{"compound": "YbPd₂Pt", "space_group": "P4/mmm, tetragonal", "method": "rVV10+SOC", "ΔH_f [eV/atom]": -0.73}
{"compound": "AuIn", "space_group": "Pnma, orthorhombic", "lab value": "AuIn (phase not stated): formation enthalpy = -10.8 kcal/mol (298.15 K)", "method": "r2SCAN", "ΔH_f [eV/atom]": -0.26}
{"compound": "TaWAs₂", "space_group": "Pmc2₁, orthorhombic", "system": "1/1 superlattice", "method": "PET-OMat-S (machine-learned potential)", "ΔH_f [eV/atom]": -0.21}
{"compound": "Sr2Pt6BC", "space_group": "P4mm", "system": "1 + 1 superlattice", "method": "PBEsol", "ΔH_f [eV/atom]": -0.41}
{"compound": "PtGe2", "space_group": "Pnnm", "method": "HSE06", "ΔH_f [eV/atom]": -0.41}
{"compound": "CdSe", "space_group": "P6₃/mmc, hexagonal", "lab value": "CdSe (α, P63mc): formation enthalpy = -139 kJ/mol, or -0.7203 eV/atom (298.15 K, from vapour pressure at 813-1013 K, Knudsen effusion)", "method": "PBEsol", "ΔH_f [eV/atom]": -0.44}
{"compound": "ZrNiCuAl", "space_group": "P3̄m1, trigonal", "method": "HSE06", "ΔH_f [eV/atom]": -0.52}
{"compound": "ScCu₂Ag₃", "space_group": "Imm2, orthorhombic", "method": "MS-PBEl", "remark": "doubtful: it includes the strain energy of another functional's geometry", "ΔH_f [eV/atom]": -0.14}